{"compound": "Fe6MoTi2", "space_group": "P-62m, no. 189", "method": "PBEsol+DMFT at 600 K with a fixed double counting, paramagnetic", "charge gap of the paramagnetic DMFT solution [eV]": 0.0, "mass enhancement m*/m from DFT+DMFT": 1.87, "linear specific-heat coefficient γ (DMFT, per f.u.) [mJ/(mol K²)]": 72.1, "maximum instantaneous local moment along a single axis (DMFT) [Bohr magnetons]": 2.01, "largest PM-state long-lived site magnetic moment along one axis calculated with DMFT [Bohr magnetons]": 0.86}
{"compound": "Al3O3N (11-20)", "space_group": "R-3m, no. 166", "method": "DFT (r2SCAN)", "γ_surf [J/m^2]": 2.48}
{"compound": "NiZrAsH (10-11)", "space_group": "P-6m2, no. 187", "system": "spin-restricted", "method": "DFT (r2SCAN)", "γ_surf [J/m^2]": 1.02}
{"compound": "SnMgPbCaTe4", "space_group": "Pmmm, no. 47", "method": "r2SCAN+rVV10", "E_form [eV per atom]": -0.88}
{"compound": "CoMn3Ge (210)", "space_group": "P213, no. 198", "method": "DFT (r2SCAN)", "γ_surf [J/m^2]": 1.71}
{"compound": "CdAuCuO", "space_group": "Pmma, no. 51", "method": "DFT (r2SCAN)", "E_form [eV per atom]": -0.45}
{"compound": "Ni5MgAs4", "space_group": "I4/mmm, no. 139", "method": "r2SCAN+rVV10", "V/N [A^3/atom]": 14.4}
{"compound": "VFeF4", "space_group": "Cmmm, no. 65", "method": "r2SCAN+U", "calculated bandgap energy [eV]": 2.21}
{"compound": "Cs4(CN)I3", "space_group": "R3m", "system": "(21-31) surface", "method": "DFT (r2SCAN)", "γ_surf [J/m^2]": 0.13}
{"compound": "2H-BaMnO3", "space_group": "P63/mmc", "method": "DFT (r2SCAN)", "energy of the lowest non-altermagnetic order relative to the lowest altermagnetic order [meV per magnetic atom]": -1.6}
{"compound": "VSnYS5", "space_group": "C2/m, no. 12", "method": "r2SCAN+rVV10", "V/N [A^3/atom]": 22.6}
{"compound": "Nb2Sr3CS4", "space_group": "C2/c, no. 15", "method": "r2SCAN+rVV10", "E_form [eV per atom]": -1.81}